Computed values

crystal, system, functional, ⟨r(Rh–N_ring)⟩ [angstrom], average Rh–Ow bond distance [angstrom], H-bond count with outer waters (solute as donor), number of hydrogen bonds accepted from outer-sphere water molecules
[Rh(C3H4N2)(H2O)5]³⁺ complex in water, "octahedral, singlet, ligand bound by 1 ring N, protonated at ring N; ligand, in any protonation state: pyrazole", B3LYP-D4/C-PCM with 12 explicit outer waters, 2.002, 2.054, 10, 1